At the HSE06 level, Pt on C's site in C [Fd-3m] (charge +1, spin 1/2, about C3v symmetry, nucleus: Pt with 7 C at 1.86 to 2.52 Å, part of the defect, 1.86 Å from the atom with the most spin) (remark: transition-metal guests' couplings missed their lab check; much of the isotropic part may be the PAW potential's error; the orbital term is left out, and may be large) shows a ¹⁹⁵Pt isotropic hyperfine constant of -178 MHz.
According to r2SCAN on HSE06 geometries, Pt on Ga's site in zinc-blende GaAs [F-43m] (charge +1, spin 1, about Cs symmetry, nucleus: Pt with 4 As at 2.42 to 2.44 Å, part of the defect and with the most spin) (remark: transition-metal guests' couplings missed their lab check; the ground state is unsure; sensitive to the k-mesh; much of the isotropic part may be the PAW potential's error; the orbital term is left out, and may be large; in a test radical the isotropic part was over 25% off the all-electron value) has a ¹⁹⁵Pt isotropic hyperfine constant of -354 MHz.